HSE06+rVV10 on r²SCAN+rVV10 geometries gives Pb adatom on free-standing 1L 1H-MoSe2 with a V_Mo + 3V_Se defect complex of adjacent sites, cut from the upper face (adsorbed from above, 77-atom sheet supercell) an E_HOMO vs. vacuum level on the side with the atom of -5.26 eV and a LUMO energy relative to the vacuum level on the atom's side of -4.47 eV.

HSE06+rVV10 on r²SCAN+rVV10 geometries predicts that one Y atom on free-standing monolayer 1H-MoSe2 with O in place of one Se of the upper face (where it lands from above, in a periodic sheet of 81 atoms) has an E_HOMO vs. vacuum level on the side with the atom of -4.18 eV and a LUMO energy relative to the vacuum level on the atom's side of -3.54 eV.